Crystal & Case & Method & Remark & Core-level Mg 2p3/2 binding energy (from the vacuum level of the adsorbate-free surface, calibrated to one measured line) [eV] \\
\hline
bare, unpassivated (100) MgO & surface Mg atom (bonded to 5 O, and to F of the adsorbate; level with the adsorbate-free surface's top heavy atom) beside reacted F2 (split into 2 × F (on Mg)), adsorbed at an areal density of 0.71/nm² & HSE06 ΔSCF on r2SCAN+rVV10 geometries & its lab check passed, but had no case like this; its calibration, in a metal, may not carry over; other products may be lower & 54.28 \\